Calculated properties

ωB97M-V/SMD//B3LYP-D4 run on third intermediate in the aqueous cleavage of the Si-H bond of SiF3-H by NH2O⁻, 3 further explicit waters, etchant at 1 mol/L, associative path; at this point: adduct finished: bond order (Wiberg) of the Si–H linkage to the departing fragment = 0.76, partial charge on the central Si from IAO population analysis = 1.68 e, net atomic charge of the leaving H from IAO population analysis = -0.32 e
ωB97M-V/SMD//B3LYP-D4 run on second intermediate in the aqueous oxidation of the Si-H bond of SiH2(OH)-H by peracetic acid, 3 further explicit waters, etchant at 1 mol/L, multistep oxidation; at this point: adduct finished: bond order (Wiberg) of the Si–H linkage to the departing fragment = 0.90, partial charge on the central Si from IAO population analysis = 0.98 e, net atomic charge of the leaving H from IAO population analysis = -0.18 e
ωB97M-V/SMD//B3LYP-D4 run on the first intermediate in the aqueous cleavage of the Si-H bond of SiH(NH2)2-H (a cluster model of hydrogen-rich nitride or polysilazane) by HF2⁻, 3 further explicit waters, etchant at 1 mol/L, associative path; at this point: adduct finished: bond order (Wiberg) of the Si–H linkage to the departing fragment = 0.85, partial charge on the central Si from IAO population analysis = 1.33 e, net atomic charge of the leaving H from IAO population analysis = -0.24 e, Wiberg bond order of the new Si–F bond = 0.46
ωB97M-V/SMD//B3LYP-D4 run on first transition state in the aqueous oxidation of the Si-H bond of Si-H on the dimer of a nine-atom cage cut from Si(100) and capped with H (a cluster model of silicon) by ClO⁻, 3 further explicit waters, etchant at 1 mol/L, multistep oxidation; at this point: Si-O forms finished: bond order (Wiberg) of the Si–H linkage to the departing fragment = 0.93, partial charge on the central Si from IAO population analysis = 0.22 e, net atomic charge of the leaving H from IAO population analysis = -0.11 e, Si-O Wiberg bond order (forming bond) = 0.17
ωB97M-V/SMD//B3LYP-D4 run on first transition state in the aqueous oxidation of the Si-H bond of Si(SiH3)3-H (a cluster model of silicon) by H2O2, 1 further explicit water, etchant at 1 mol/L, multistep oxidation; at this point: Si-O forms finished: bond order (Wiberg) of the Si–H linkage to the departing fragment = 0.83, partial charge on the central Si from IAO population analysis = 0.11 e, net atomic charge of the leaving H from IAO population analysis = -0.21 e, Si-O Wiberg bond order (forming bond) = 0.15
ωB97M-V/SMD//B3LYP-D4 run on first transition state in the aqueous oxidation of the Si-H bond of SiH3-H by H2O2 with F⁻, 3 further explicit waters, etchant at 1 mol/L, its parts already together, multistep oxidation; at this point: Si-O forms and 2 H transfers finished: bond order (Wiberg) of the Si–H linkage to the departing fragment = 0.93, partial charge on the central Si from IAO population analysis = 0.62 e, net atomic charge of the leaving H from IAO population analysis = -0.18 e, Si-O Wiberg bond order (forming bond) = 0.19
ωB97M-V/SMD//B3LYP-D4 run on second transition state in the aqueous oxidation of the Si-H bond of Si(OSiH3)2(SiH3)-H (a cluster model of silicon's native oxide) by H2O2 with F⁻, 3 further explicit waters, etchant at 1 mol/L, its parts already together, multistep oxidation; at this point: H-O forms, Si-H breaks, O-O breaks and H transfer finished: bond order (Wiberg) of the Si–H linkage to the departing fragment = 0.57, partial charge on the central Si from IAO population analysis = 1.30 e, net atomic charge of the leaving H from IAO population analysis = -0.21 e
ωB97M-V/SMD//B3LYP-D4 run on second transition state in the aqueous cleavage of the Si-H bond of SiF3-H by F⁻ with NH4⁺, 3 further explicit waters, etchant at 1 mol/L, its parts already together, associative path; at this point: Si-O forms finished: bond order (Wiberg) of the Si–H linkage to the departing fragment = 0.82, partial charge on the central Si from IAO population analysis = 1.79 e, net atomic charge of the leaving H from IAO population analysis = -0.26 e, Si-O Wiberg bond order (forming bond) = 0.08
ωB97M-V/SMD//B3LYP-D4 run on first transition state in the aqueous oxidation of the Si-H bond of SiH-H on an edge of a ten-atom cage cut from silicon and capped with H, as on a (100) face (a cluster model of silicon) by H2O2 with F⁻, 3 further explicit waters, etchant at 1 mol/L, its parts already together, multistep oxidation; at this point: Si-O forms and 2 H transfers finished: bond order (Wiberg) of the Si–H linkage to the departing fragment = 0.93, partial charge on the central Si from IAO population analysis = 0.40 e, net atomic charge of the leaving H from IAO population analysis = -0.14 e, Si-O Wiberg bond order (forming bond) = 0.20
ωB97M-V/SMD//B3LYP-D4 run on second transition state in the aqueous oxidation of the Si-H bond of SiH(SiH3)2-H (a cluster model of silicon) by HO2⁻, 4 further explicit waters, etchant at 1 mol/L, multistep oxidation; at this point: H-O forms, Si-H breaks and O-O breaks finished: bond order (Wiberg) of the Si–H linkage to the departing fragment = 0.52, partial charge on the central Si from IAO population analysis = 0.50 e, net atomic charge of the leaving H from IAO population analysis = -0.18 e
ωB97M-V/SMD//B3LYP-D4 run on the intermediate in the aqueous cleavage of the Si-H bond of Si-H on the dimer of a nine-atom cage cut from Si(100) and capped with H (a cluster model of silicon) by OH⁻ with N(CH3)4⁺, 3 further explicit waters, etchant at 1 mol/L, its parts already together, associative path; at this point: adduct finished: bond order (Wiberg) of the Si–H linkage to the departing fragment = 0.88, partial charge on the central Si from IAO population analysis = 0.43 e, net atomic charge of the leaving H from IAO population analysis = -0.15 e, Wiberg bond order of the new Si–O bond = 0.40
ωB97M-V/SMD//B3LYP-D4 run on second transition state in the aqueous cleavage of the Si-H bond of Si(OH)3-H by OH⁻ with N(CH3)4⁺, 3 further explicit waters, etchant at 1 mol/L, its parts already together, associative path; at this point: Si-H breaks and H transfer finished: bond order (Wiberg) of the Si–H linkage to the departing fragment = 0.22, partial charge on the central Si from IAO population analysis = 1.84 e, net atomic charge of the leaving H from IAO population analysis = -0.55 e
ωB97M-V/SMD//B3LYP-D4 run on second transition state in the aqueous oxidation of the Si-H bond of SiH2(OH)-H by HO2⁻, 3 further explicit waters, etchant at 1 mol/L, multistep oxidation; at this point: H-O forms, Si-H breaks, O-O breaks and H transfer finished: bond order (Wiberg) of the Si–H linkage to the departing fragment = 0.56, partial charge on the central Si from IAO population analysis = 1.13 e, net atomic charge of the leaving H from IAO population analysis = -0.19 e
ωB97M-V/SMD//B3LYP-D4 run on transition state in the aqueous oxidation of the Si-H bond of Si(GeH3)3-H (a cluster model of SiGe) by peracetic acid with HF, 3 further explicit waters, etchant at 1 mol/L, its parts already together, one-step oxidation; at this point: Si-O forms, H-O forms, Si-H breaks, O-O breaks and 4 H transfers finished: bond order (Wiberg) of the Si–H linkage to the departing fragment = 0.66, partial charge on the central Si from IAO population analysis = 0.46 e, net atomic charge of the leaving H from IAO population analysis = -0.09 e, Si-O Wiberg bond order (forming bond) = 0.43